- MgZn3O4 (space group Pm): r2SCAN lattice constant a 5.573 Å, lattice constant b 3.229 Å, lattice constant c 10.70 Å, density 4.987 g/cm³, mean distance to the nearest neighbour 1.968 Å, β of the conventional cell 100.2 °
- SrCaCd4P4 (space group C2/m, monoclinic): r2SCAN lattice constant a 16.19 Å, lattice constant b 4.326 Å, lattice constant c 7.484 Å